DFT results

## hydroxylated m-HfO$_2$(-111) with terminal and bridging OH coverages of 2.3 and 2.3 nm⁻², surface O atom (bonded to Hf, and to Co of the adsorbate; accepting an H bond from O; 0.1 Å below the adsorbate-free surface's top heavy atom) beside the adsorbed product of the step O-H* + CoCp2 → O-Co(C5H5)* + CpH, coverage 0.76 per nm²
r2SCAN+rVV10 results
remark: the product may have lower forms
d(O–Hf): 1.95 Å
surface–adsorbate O–Co bond length: 1.83 Å
d(H···A) of the H-bond accepted from O: 1.76 Å